Calculated properties

| Crystal | Symmetry | Case | Method | Remark | Result |
|---|---|---|---|---|---|
| α-cristobalite SiO2(101) with 4.9 single silanols per nm² | - | reaction Zn-O-H* + ZrCl4 → Zn-O-ZrCl3* + HCl (next cycle's ligand exchange; following O-H* + ZnMe2 → O-ZnMe* + CH4 and then O-ZnMe* + H2O → O-Zn(OH)* + CH4; the grafted Zn is bonded to one O and one OH of the surface), 1.63 nm² cell | transition-state theory on HSE06-D3(BJ)//r2SCAN+rVV10 | r2SCAN+rVV10 missed its lab check on barriers; the products lie above the transition state | common logarithm of the rate coefficient in s⁻¹ for reaction from the adsorbed state at T = 100 °C -1.2; common logarithm of the rate coefficient in s⁻¹ for reaction from the adsorbed state at T = 200 °C 1.9; common logarithm of the rate coefficient in s⁻¹ for reaction from the adsorbed state at T = 300 °C 3.9; common logarithm of the rate coefficient in s⁻¹ for reaction from the adsorbed state at T = 400 °C 5.3 |
| β-Si3N4(0001) with 6.0 OH and 6.0 NH per nm² | - | one impact of a neutral 50 eV Ar atom, incident along the normal, aimed at a point 0.1 Å from the highest Si atom, on a line that passes 0.96 Å from O 1.2 Å above the top and 1.84 Å from H 1.1 Å above the top, slab at 0 K, depths below the host's highest atom, negative above it | r2SCAN molecular dynamics | one trajectory, not a mean | depth of the projectile at t = 0.8 fs -4.36 Å; depth of the projectile at t = 5 fs -3.71 Å; depth of the projectile at t = 9.2 fs -3.06 Å; depth of the projectile at t = 13.4 fs -2.43 Å; depth of the projectile at t = 18.9 fs -1.74 Å; depth of the projectile at t = 25.7 fs -1.12 Å |
| added La atom in a-SiCN:H (H content 39 at.%) | - | +1 charge state, Fermi level at the middle of the gap, averaged over supercells using the most stable site in each | r2SCAN+rVV10 on r2SCAN geometries | not checked against measurements; the glass is a bond-switching model | dissolution energy relative to bulk La -1.27 eV |
| dissociation step *Ru(CH₃)Cl₃ → *RuCl₃ + *CH₃ on the (110) facet of RuAl terminated by both Al and Ru | - | - | rev-vdW-DF2 | this method missed its lab check | activation energy from the adsorbed reactant 0.69 eV |
| baddeleyite-type hafnium dioxide | - | barium–tantalum defect pair (BaHf–TaHf), charge -2, spin 1/2, about C1 symmetry, nucleus: O with 1 Hf at 1.99 Å, 1 Ta at 1.99 Å and 1 Ba at 2.55 Å, 1.99 Å from the atom with the most spin | HSE06 hybrid DFT | - | a_iso(¹⁷O) 5.45 MHz; axial component of the ¹⁷O hyperfine tensor, (A∥ − A_iso)/2 -3.93 MHz; nuclear quadrupole coupling constant of ¹⁷O -2.26 MHz; asymmetry parameter η 0.87; Voronoi spin population of the atom 0.041 electrons; s contribution to the site's PAW-sphere spin magnetisation -0.001 electrons |
| bilayer MoSSe with the S–S interface (Se–Mo–S/S–Mo–Se) and AbA BcB stacking | - | out-of-plane pressure of 1 GPa, stacking labeled bottom to top, anions in uppercase | rev-vdW-DF2 with spin-orbit coupling | not checked against measurements | splitting between the two highest valence bands at K 96 meV; V_top − V_bottom (mean electrostatic potential at each layer's atoms) -89.7 mV |
| a Si dangling bond (backed by two Si and one Ge) near the interface of HfO2/SiO2 on Si0.75Ge0.25(001) strained to Si | - | 0.4 Å into the Si0.75Ge0.25 from interface 1, the upper (001) face of Si0.75Ge0.25 against SiO2, total charge 0, reaction: Si-H + H′2 → Si-H′ + HH′ | RPBE | one path at one site in one model; more than one step, with one saddle converged; the same calculation in HSE06 missed its lab check | forward activation energy 2.61 eV; reverse reaction barrier 2.27 eV |
| [MoO2(C2HO4)2(H2O)] species in an aqueous medium | - | distorted octahedral, singlet, ligand bound by 3 carboxyl O, protonated at carboxyl O ×2; ligand, in any protonation state: oxalate | B3LYP-D4/C-PCM with no outer waters | - | shortest molybdenum–carboxyl oxygen bond length 1.994 Å; maximum Mo–O(carboxyl) bond distance 2.330 Å; molybdenum–oxo bond distance 1.688 Å; molybdenum–water bond length 2.299 Å |
| alpha-Al2O3 | R-3c | interstitial Fe, net spin 2 μB at charge +2 and 3 μB at charge +1, in a metastable form at charge +2 | r2SCAN + one-dimensional multiphonon theory with HSE06 coupling | a lower electronic state was found; from an extrapolated curve; other routes probably dominate; depends on where the coupling is taken; such values missed their lab check badly, and real capture can be far faster | σ_n (direct multiphonon, 300 K, q = +2) 6.7e-20 cm² |
| Br-substituted TiO2-terminated tetragonal SrTiO3(001), initially bare, with 0.8 O per nm² each swapped for 2 Br | - | cell area 1.21 nm² | r2SCAN+rVV10 | from a provisional projection | back-bond strength as mean ICOHP before modification, Ti–O bonds that stay intact at surface Ti bonding to 1 added Br -4.86 eV; final-state average ICOHP of the unbroken back bonds to O of surface Ti atoms having 1 added Br neighbours -4.90 eV |
| amorphous indium gallium zinc oxide with an atomic ratio of In:Ga:Zn = 1:3:2 | - | O atom (bonded to 2 In and 1 Ga; 2.73 Å from the defect) at an O vacancy (charge 0; the missing O was bonded to 2 In and 1 Ga; nearest metals In at 1.3 Å, In at 1.8 Å, Ga at 2.9 Å, Zn at 3.3 Å and Zn at 3.5 Å) | r2SCAN meta-GGA | not checked against measurements; a learned potential made the glass; with the core hole its sign may differ | O 1s XPS binding energy shift (initial-state approximation) referenced to the mean of all O sites in the defect-free film -0.17 eV; initial-state oxygen 1s core-electron binding energy minus that of the same atom without the defect 0.41 eV |
| an N vacancy near the interface of HfO2 on GaN(0001) | - | 1.5 Å into the GaN from interface 1, the Ga face, (0001), of GaN against HfO2, at a site bonded to 4 Ga, Fermi level at the VBM of GaN, against N2 molecules | HISS | one site in one model; the defect moves or rebonds away from this site; includes a wider rearrangement of the stack; not checked against measurements | formation energy for a defect charge of +2 -2.76 eV; formation energy for a defect charge of +1 -0.93 eV |